Calculated properties

crystal, case, theory, remark, ⁶⁷Zn NMR quadrupolar coupling parameter C_Q [MHz], asymmetry parameter η of the electric field gradient tensor
amorphous InGaZnO4 cooled from the melt at 270 K/ps, "Zn atom (bonded to 4 O; 3.20 Å from the defect) at an O vacancy (charge 0; the missing O was bonded to 2 Ga and 1 Zn; nearest metals Zn at 1.6 Å, Ga at 1.8 Å, Ga at 1.8 Å, Zn at 3.2 Å and In at 3.4 Å)", r²SCAN, such values missed their lab check; a learned potential made the glass, 20.8, 0.75